First-principles data

| crystal | symmetry | case | theory | remark | result |
|---|---|---|---|---|---|
| ordered In0.5Ga0.5Sb | P3m1, #156 | (11-20) face, 4.5 Å thick film | PBEsol+D3 | doubtful: it includes the strain energy of another functional's geometry | surface energy σ 0.51 J m⁻² |
| HfZrSi2O8 | I-4m2 | - | r2SCAN+rVV10 | - | computed largest energy gap near the Fermi level 5.374 eV; computed HOMO-LUMO energy gap ΔEHL 5.374 eV |
| Ni3Ru5Ge2Si2 | Pm | - | DFT-PBEsol | - | mass density 9.810 g/cm3; average nearest-neighbor distance 2.400 Å; cell parameter a 5.063 Å; lattice parameter b 4.031 Å; c-axis lattice parameter 7.350 Å; conventional unit-cell parameter β 94.84 deg |
| manganese phosphide (MnP) | Pnma, #62 | (100) face, 7.7 Å thick film | DFT-PBE | - | work function φ 4.64 eV |